Computed values

formula, space group, case, theory, remark, result
Zn₃CdSSe₂Te, #46, -, GW (G0W0 from PBEsol), -, computed band-gap energy 1.3 eV
beta-niobium subcarbide(101̄0) surface, -, 10.9 Å film, r2SCAN+SOC, doubtful: it includes the strain energy of another functional's geometry, surface formation energy 3.1 J/m^2
BaScSn, #129, -, r2SCAN+rVV10, -, mean atomic volume 34 Å3/atom
SrCaAg, #107, "neutral calcium vacancy (VCa), 27-atom cell, from the pure elements", DFT (PBEsol), -, formation energy E_f 1.1 eV
YScO3, R3, "neutral Sc vacancy (site 2 of 2), 30-atom cell, from the pure elements", r2SCAN+D3(BJ)-ATM, -, formation energy E_f 13.6 eV
TaIrCoAl, #160, "neutral iridium vacancy (VIr), 32-atom cell, from the pure elements", hybrid DFT (HSE06), doubtful: it includes the strain energy of another functional's geometry, formation energy E_f 5.1 eV
Y3O4Br, Cmcm, "S substituting for Br, 1 in 4", DFT-LDA, -, total spin magnetic moment of the cell 1 Bohr magnetons; highest spin magnetic moment among all atomic sites 0.766 Bohr magnetons
CsTiSeS₂, #2, -, hybrid DFT (HSE06), -, E_f -1.4 eV per atom
Hf₄ZrS₈Te₂, -, 2D sheet, DFT-LDA, -, E_vac − E_VBM 5.4 eV
NbW₄CrN₆, #187, "neutral nitrogen vacancy (VN) (next to 6 W), 48-atom cell, from the pure elements", hybrid DFT (HSE06), not the ground state; doubtful: it includes the strain energy of another functional's geometry, formation energy E_f 0.1 eV
Al₆BAs₇, #160, "neutral arsenic vacancy (VAs) (site 4 of 7), 56-atom cell, from the pure elements", PET-OMat-S+D3(BJ) (machine-learned potential), -, formation energy E_f 3.6 eV
Fr₂SnI₄, -, "thin (100)-oriented layer, about 9 Å thick (on the ordered crystal's own axes), with Cl for the outermost I", DFT (r2SCAN), -, computed band-gap energy 1.5 eV
Cu₂InSeS₂(010) surface, #9, 17.4 Å film, DFT (r2SCAN), -, average nearest-neighbor distance 2.306 Å; slab thickness d between the centres of the outermost atoms 15.89 Å; minimum interatomic distance 2.192 Å
Ga4NP2Sb, P3m1, "(11-20) surface, 7.6 Å film", SOGGA, -, conduction band minimum below the vacuum level 4.1 eV
TiPt4Se10, P-3m1, "neutral Pt interstitial, 45-atom cell, from the pure elements", r2SCAN+D3(BJ), -, formation energy E_f 0.8 eV
AgCuIn₂S₄(100) surface, #121, 8.5 Å film, hybrid DFT (HSE06), -, computed band-gap energy 1.5 eV
Li₂MnTeO₆, #5, -, DFT (PBEsol), doubtful, me* 1.03 m0
AgCdGaTe₃(010) surface, #8, 8.9 Å film, HISS+SOC, -, "computed direct gap Eg,dir 2.255 eV"
Sc2IrAg, P4/mmm, "Co substituting for Ir, 1 in 8", DFT (r2SCAN), -, a 4.707 Å; c-axis lattice parameter 3.228 Å; average distance from the impurity site to the 14 nearest atoms 3.028 Å; volume change per atom -0.344 %
ordered Ta₀.₂₅Nb₀.₇₅O₂(001) surface, #71, 7.0 Å film, DFT (r2SCAN), doubtful: the cell may not be fully relaxed, work function φ 4.2 eV
VPt₂SSe₅, #8, "2D sheet, 1 layer", DFT-LDA, doubtful, E_vac − E_VBM 5.1 eV
AgHg₂InS₄, #121, -, mBEEF, -, computed band-gap energy 0.4 eV
Ca₆LaTe₈, #139, "neutral lanthanum self-interstitial (Laᵢ), 30-atom cell", r2SCAN+SOC, -, density of states within about 0.4 eV of the Fermi energy 0.172 states/eV per atom
sodium aurate(100) surface, #63, 9.0 Å film, DFT-LDA, doubtful: it includes the strain energy of another functional's geometry, surface formation energy 0.3 J/m^2